DFT results

## ordered Ga0.5Al0.5BN2 [P3m1]
HSE06 results
calculated widest gap in the density of states around EF: 4.991 eV
calculated energy gap between occupied and unoccupied states: 4.991 eV

## Al4In2NP5 [P1]
r2SCAN results
a-axis length: 3.827 angstrom
b lattice parameter: 6.660 angstrom
length of lattice vector c: 10.22 angstrom